Calculated properties

manganese monoxide (F-43m), start: HSE06 / DFT (HSE06) / energy gap E_g of the HSE06 starting point for one-shot GW: 1.91 eV